Q: What does HSE06 + spin-orbit coupling give for electrons in NaZn2HP2O8 in P-1?
A: The Seebeck coefficient at 600 K and a carrier concentration of 1e+18 cm⁻³ is -497 μV K⁻¹, the Seebeck coefficient at 600 K and a carrier concentration of 1e+19 cm⁻³ is -301 μV K⁻¹ and the Seebeck coefficient at 600 K and a carrier concentration of 1e+20 cm⁻³ is -127 μV K⁻¹.

Task: estimate the r2SCAN result for Na2SeO4 in Fddd.
Answer: √⟨u²⟩ per Cartesian component for Na at 0 K 0.069 Å, √⟨u²⟩ per Cartesian component for Se at 0 K 0.040 Å and √⟨u²⟩ per Cartesian component for O at 0 K 0.068 Å